Within MACE-MPA-0 (machine-learned potential), neutral B at an interstitial site in TiIrAl3 in Pm-3m (30-atom cell, μi = μi(pure element)) is found to have a defect formation energy of 3.02 eV.
Neutral H at an interstitial site in SrPtO3 in Cmcm (30-atom cell, μi = μi(pure element)) was studied in LDA (remark: doubtful: it includes the strain energy of another functional's geometry), where its defect formation energy equals 0.09 eV.
Within r2SCAN, a neutral Si interstitial in La2CuSi in R3m (32-atom cell, from the pure elements) is found to have a defect formation energy of -0.70 eV.
A neutral Nb vacancy in NbNiCuAl in F-43m (32-atom cell, μi = μi(pure element)) was studied in PBEsol, where its defect formation energy equals -0.99 eV.
Within PBEsol, a neutral Mg vacancy in MgHgSe2 in Pmn21 (32-atom cell, from the pure elements) is found to have a defect formation energy of 4.48 eV.
A neutral Ge vacancy in CuGePSe in R3m (28-atom cell, μi = μi(pure element)) was studied in N12 (remark: doubtful: it includes the strain energy of another functional's geometry), where its defect formation energy equals 2.16 eV.
A neutral S vacancy (site 2 of 3) in Ta2W2S3Se5 in P3m1 (36-atom cell, μi = μi(pure element)) was studied in r2SCAN+rVV10, where its defect formation energy equals 4.04 eV.
Within r2SCAN, neutral O at an interstitial site in SnSi7C2Ge6 in Imm2 (32-atom cell, μi = μi(pure element)) is found to have a defect formation energy of -3.33 eV.
A neutral Rh-on-Bi antisite defect (site 3 of 4) in Y4Rh3Bi8 in P-4m2 (30-atom cell, μi = μi(pure element)) was studied in LDA (remark: doubtful: it includes the strain energy of another functional's geometry), where its defect formation energy equals 2.48 eV.
Within rev-vdW-DF2, a neutral Pd vacancy (site 3 of 3) in La2Pd4GeAs3 in P-4m2 (30-atom cell, μi = μi(pure element)) (remark: doubtful: it includes the strain energy of another functional's geometry) is found to have a defect formation energy of 1.11 eV.
A neutral Mg vacancy (site 1 of 3) in Mg5Ta3N8 in R-3m (32-atom cell, μi = μi(pure element)) was studied in SCAN+rVV10 (remark: doubtful: it includes the strain energy of another functional's geometry), where its defect formation energy equals 3.36 eV.
Within BEEF-vdW, a neutral Au-on-Se antisite defect (next to 2 Cr and 1 Se) in CrAuSe4 in P2/m (24-atom cell, μi = μi(pure element)) (remark: doubtful: it includes the strain energy of another functional's geometry) is found to have a defect formation energy of 1.06 eV.